First-principles data

ZrGeSi2O8 (C2/m), +2.4% biaxial strain in the (001) plane, other dimensions held / PBE / hole mass (harmonic mean over directions) 1.591 m_e